Simulation summary

Q: What does PET-OMat-S (machine-learned potential) give for HfCo6Si6 (P6/mmm) (remark: without LO-TO splitting)?
A: The highest Γ-point phonon frequency is 512 cm⁻¹.

Task: estimate the PET-OMat-S (machine-learned potential) result for intermetallic Fe₄Rh₅Cu (P4/mmm) (remark: without LO-TO splitting).
Answer: highest Γ-point phonon frequency 242 cm⁻¹

Q: What does SevenNet-0 (machine-learned potential) give for the lanthanum copper oxide La₂Cu₂O₅ (C2/m) (remark: without LO-TO splitting)?
A: The highest Γ-point phonon frequency is 531 cm⁻¹.

Q: What does rVV10 give for PtTeCl₂ (P1̄) (remark: without LO-TO splitting)?
A: The highest Γ-point phonon frequency is 255 cm⁻¹.